Computed values

| Compound | System | Theory | Remark | ΔE relative to on-surface N [eV] |
|---|---|---|---|---|
| subsurface N interstitial at the Si-terminated TaSi2(10-12) surface | least strongly bound atom of the N adlayer (9.8 nm⁻², 10 per cell), lowest-energy site at a depth of up to 2.15 Å, other adatoms remaining on the surface | RPBE on rescaled rev-vdW-DF2 geometries | the same calculation in rev-vdW-DF2 missed its lab check on pure metals; the layer reconstructs the surface, and other reconstructions may be lower; metastable, as a structure with a displaced host atom lies lower | 0.09 |
| subsurface interstitial N under the Si-terminated MnP-type RhSi(011) surface | axes b < a < c, the most weakly bound atom of an adsorbed layer of 10.1 N atoms/nm² (8 per cell), with the others left on the surface, most stable site 2.15 to 4.3 Å deep | rev-vdW-DF2 | this method missed its lab check on pure metals; a whole plane shifted sideways, so it may depend on the slab's size; metastable, as a structure with a displaced host atom lies lower; reference state: metastable, as a structure with a displaced host atom lies over 1 eV lower | 1.35 |
| interstitial N in the subsurface of Al/Rh-terminated RhAl(110) | least strongly bound atom of the N adlayer (5.3 nm⁻², 4 per cell), lowest-energy site at a depth of up to 2.15 Å, other adatoms remaining on the surface | BEEF-vdW on rescaled rev-vdW-DF2 geometries | the same calculation in rev-vdW-DF2 missed its lab check on pure metals; reference state: metastable, as a structure with two adatoms bonded lies lower | 1.11 |
| subsurface N_i in Rh(100) | least strongly bound atom of the N adlayer (10.4 nm⁻², 6 per cell), lowest-energy site at a depth of up to 2.15 Å, other adatoms remaining on the surface | rev-vdW-DF2 | this method missed its lab check on pure metals; a whole plane shifted sideways, so it may depend on the slab's size; metastable, as a structure with one of the layer's atoms under the surface lies lower; reference state: metastable, as a structure with two adatoms bonded lies lower | 0.25 |